PET-OMat-S (machine-learned potential) run on WMoS4, sheet, +2% uniaxial strain in its plane, at right angles to a shortest lattice vector finished: lowest optical phonon at the zone centre (negative if imaginary) = 139.0 cm⁻¹
PET-OMat-S (machine-learned potential) run on Fe6PdPt in P4/mmm finished: lowest optical phonon at the zone centre (negative if imaginary) = 87.99 cm⁻¹
PBEsol run on ordered Mg0.25Zn0.75O in P3m1, #156, under uniaxial strain of +3% in the [0001] direction finished: lowest optical phonon at the zone centre (negative if imaginary) = 75.25 cm⁻¹
PBE run on ordered Ga0.5Al0.5P in P3m1, #156 finished: lowest optical phonon at the zone centre (negative if imaginary) = 90.05 cm⁻¹
PBEsol run on GeHfO4 in Cmmm, #65 finished: lowest optical phonon at the zone centre (negative if imaginary) = 132.1 cm⁻¹, mean electronic relative permittivity = 4.686, long-wavelength refractive index (mean over directions) = 2.165
PET-OMat-S (machine-learned potential) run on Hf2ZrNiSi4 in Pm, #6 finished: lowest optical phonon at the zone centre (negative if imaginary) = 87.65 cm⁻¹
PBE run on cubic perovskite lead metagermanate finished: lowest optical phonon at the zone centre (negative if imaginary) = 58.94 cm⁻¹
MACE-MPA-0 (machine-learned potential) run on sodium lanthanum titanate (NaLaTi2O6) in P4/mmm, #123 finished: lowest optical phonon at the zone centre (negative if imaginary) = -40.25 cm⁻¹